crystal & symmetry & system & theory & remark & result \\
\hline
wurtzite AlN & P63mc & Ca on Al's site next to Ca on Al's site, charge +1, spin 3/2, about C1 symmetry, nucleus: N with 3 Al at 1.90 to 1.95 Å and 1 Ca at 2.19 Å, 3.46 Å from the atom with the most spin & HSE06 & the ground state is unsure & isotropic ¹⁴N hfcc 8.18 MHz; ¹⁴N anisotropic hyperfine constant b (A∥ = a + 2b) 11.9 MHz; ¹⁴N NQCC 4.98 MHz; asymmetry parameter η 0.03; spin-up minus spin-down electron count in the atom's Voronoi cell 0.745 electrons; s-projected spin magnetization within the atom's PAW sphere 0.018 electrons \\
wurtzite GaN & P63mc & N on Ga's site, charge -2, spin 1, about C1 symmetry, nucleus: N with 1 N at 1.27 Å and 2 Ga at 1.91 to 1.92 Å, 1.27 Å from the atom with the most spin & DD-PBE0 on HSE06 geometries & the state is in doubt; the ground state is unsure & isotropic ¹⁴N hfcc 7.81 MHz; ¹⁴N anisotropic hyperfine constant b (A∥ = a + 2b) 8.87 MHz; ¹⁴N NQCC -1.56 MHz; spin-up minus spin-down electron count in the atom's Voronoi cell 0.561 electrons \\